Crystal	Space group	Case	Functional	Remark	Result
VMn2NiP2	Pmc21	(001) surface, ending in Mn over Ni	r²SCAN	-	work function φ 3.76 eV
La4Al2O9(011) surface	P2_1/c	top layer O, then O and 2 Al, from the bulk band edges	HSE	-	VBM depth below vacuum 6.43 eV
Sr5Ti2N6	C2/c	vacant Ti site, in the growth environment that most promotes this defect	r²SCAN with HSE06 band edges	further charges may be stable	formation energy for EF in the middle of the band gap 2.80 eV
Bi4As3S(100) surface	Pm	top layer As, then S and, on the other side, top layer 2 Bi, then 2 As	r²SCAN+rVV10	-	mean E_surf 0.41 J/m2; tensile surface stress averaged over both faces and all in-plane directions 1.6 N/m
KSrF3	Pmmn	vacant F site, Wyckoff 2b, (x, y, z) = (0.25, 0.75, 0.09)	r²SCAN with HSE06 band edges	By its imaginary polar vibration the perfect crystal would distort at 0 K, and these numbers are for the undistorted form	unpaired-electron count n_unp at a net charge of +1 0.00; unpaired-electron count n_unp at a net charge of 0 1; unpaired-electron count n_unp at a net charge of -1 0.00
wurtzite ZnO	P63mc	Al on Zn's site next to a vacancy of O	r²SCAN	-	metastable (3+/2+) thermodynamic transition level above the valence band edge 0.88 eV; metastable (2+/1+) thermodynamic transition level above the valence band edge 0.41 eV
BaSi7N10	Pc	substitutional C impurity at the N site, Wyckoff site 2a, x = 0.46, y = 0.46, z = 0.15	r²SCAN with HSE06 band edges	further charges may be stable	unpaired-electron count n_unp at a net charge of 0 1; unpaired-electron count n_unp at a net charge of -1 0.00
La3AgSnS7	P63	neutral Sn vacancy, Sn-rich	r²SCAN	ends as S on Sn's site beside a vacancy of S	change in total magnetization 0.0 Bohr magnetons
rock-salt zirconium(III) nitride	Fm-3m	Zr-vacancy-assisted migration of Zr-site W	r²SCAN	The lowest form has the vacancy as far from the guest as the definition allows, so they may repel, and be kept together only by the definition	3D migration energy barrier Em 3.88 eV; energy of the highest-lying transition state in which the impurity atom moves 3.88 eV
InGaZnO4	P2/m	Ga on Zn's site next to a vacancy of In, an ordered alloy	PBE0	Ga_Zn–v_In can rearrange into a lower defect	binding energy of the complex (Ga_Zn (q = +1) + Va_In (q = -2) ⇌ (Ga_Zn–Va_In) (q = -1), > 0 is attractive) 0.76 eV; binding energy of the complex (Ga_Zn (q = +1) + Va_In (q = -3) ⇌ (Ga_Zn–Va_In) (q = -2), > 0 is attractive) 0.96 eV
α-quartz SiO2	P3221	C on Si's site next to a vacancy of Si	r²SCAN	the host may rearrange around C_Si–v_Si(-1); C_Si–v_Si can rearrange into a lower defect	binding energy of the complex (C_Si (q = 0) + Va_Si (q = -1) ⇌ (C_Si–Va_Si) (q = -1), > 0 is attractive) 1.07 eV
GeSe2	Fdd2	Se vacancy, site 16b at 0.05 0.07 0.21	r²SCAN+rVV10 with HSE06 band edges	further charges may be stable; From another starting structure this defect rearranged the whole cell, so a lower form exists, its energies are upper limits, and its levels may be wrong	unpaired-electron count n_unp at a net charge of +2 0.00; unpaired-electron count n_unp at a net charge of 0 0.00; unpaired-electron count n_unp at a net charge of -1 1; unpaired-electron count n_unp at a net charge of -2 0.00
Hf3Nb2Ga3(10-11) surface	P6_3/mcm	top layer 2 Hf, then Ga and, on the other side, top layer Ga, then Nb	r²SCAN	-	mean E_surf 2.35 J/m2; tensile surface stress averaged over both faces and all in-plane directions 1.5 N/m
YIrGa(101) surface	Pnma	top layer YIr, then Y	r²SCAN	-	displacement of surface yttrium atoms away from the middle of the slab -0.10 Å; displacement of surface iridium atoms away from the middle of the slab -0.34 Å
Cu2HgIn2S5	Cm	substitutional Mg impurity at the In site, Wyckoff site 2a, x = 0.79, y = 0, z = 0.81	r²SCAN with HSE06 band edges	-	(0/1-) thermodynamic transition level above the valence band edge 0.03 eV; (0/1-) thermodynamic transition level below the conduction band edge 0.72 eV
C14 Laves phase Mg2Cu3Si(10-10) surface	-	top layer Mg2Cu, then 2 Cu	r²SCAN	-	displacement of surface magnesium atoms away from the middle of the slab 0.02 Å; displacement of surface copper atoms away from the middle of the slab -0.06 Å